Compound	System	Theory	Remark	Axial hyperfine parameter b of ⁹¹Zr (defined by A∥ = a + 2b) [MHz]
m-ZrO₂	molybdenum-on-zirconium substitution, charge -1, spin 3/2, about C1 symmetry, nucleus: Zr with 7 O at 2.06 to 2.27 Å, 3.18 Å from the atom with the most spin	r²SCAN on HSE06 geometries	hardly checked against measurements for such a metal; the isotropic part lacks core polarization; in a test radical the isotropic part was over 25% off the all-electron value	-0.23